We ran r2SCAN on r2SCAN+rVV10 geometries on a surface Ru atom (bonded to 9 Ru, and to O of the adsorbate; 1.2 Å below the adsorbate-free surface's top heavy atom) beside intact adsorbed SiMe3(OH) on (2×2)-O_hcp/Ru(0001) at θ_O = 0.25 (surface coverage 0.99 nm⁻²) and found that its Bader atomic charge q(Ru) in the electronic ground state is 0.15 e and its Bader charge of Ru with the core hole (hole charge included) is -0.14 e.

When a Ru atom (bonded to 8 C, and to Si and Ge of the surface) of intact adsorbed RuCp2 on adsorbate-free (100) surface of Si$_{0.5}$Ge$_{0.5}$ with p(2×2)-ordered tilted dimers (surface coverage 0.82 nm⁻²) is calculated with r2SCAN on r2SCAN+rVV10 geometries (remark: one random arrangement of the alloy; partly dissociated, with a bond stretched by over 18%), the Bader atomic charge q(Ru) in the electronic ground state is 0.28 e, the Bader charge of Ru with the core hole (hole charge included) is -0.03 e and the Bader electron gain ΔN of the adsorbate in response to core ionization (overestimates the transferred charge) is 0.65.

We ran r2SCAN meta-GGA on an additional ruthenium atom in the amorphous SrTiO$_{3}$ matrix (charge state +2, averaged over cells) (remark: a learned potential made the glass) and found that its Bader charge of Ru in the initial state of the migration is 1.08 e, its total magnetisation at the starting point of the migration path is 1 Bohr magnetons, its d$_{NN}$(Ru) in the initial state of migration is 2.00 angstrom and its elastic strain energy of the glass network at the start of migration is 3.13 eV.

We ran r2SCAN meta-GGA on an additional ruthenium atom in the amorphous Ge$_{2}$As$_{3}$Se$_{5}$ matrix (charge state 0, averaged over cells) (remark: a learned potential made the glass; the guest binds to a flaw of the glass in some cells) and found that its Bader charge of Ru in the initial state of the migration is 0.22 e, its total magnetisation at the starting point of the migration path is 0.0 Bohr magnetons, its d$_{NN}$(Ru) in the initial state of migration is 2.41 angstrom and its elastic strain energy of the glass network at the start of migration is 2.21 eV.

When (111) cleavage with Ru replacing Cu atoms at the fracture plane in copper (Cu) [No. 225] (9.04 Ru atoms/nm² (1 per 2 primitive surface cells), charge-neutral supercell, cleaved between atomic layers 2.06 Å apart, Ru on the relaxed cleavage surface) is calculated with r2SCAN meta-GGA, the net Bader charge of ruthenium is -0.17 e, the minimum Ru-Cu distance is 2.527 angstrom and the vertical position of Ru with respect to the outermost host atom (positive outward) is -0.03 angstrom.